With GGA-PBEsol, we obtain for AlGa₂BP₄ (R3m) (-2.25% (112̄0) biaxial strain) a calculated band gap Eg of 0.55 eV. With HSE12s, we obtain for CrTi₄ (I4/m) a calculated band gap Eg of 0.00 eV. Calculations on NaK₂SbO₄ (I4̄) with DSH yield a calculated band gap Eg of 7.00 eV. With r2SCAN+D3(BJ), we obtain for In₃Ru (P4₂/mnm) (-1.2% (110) biaxial strain) a calculated band gap Eg of 0.32 eV.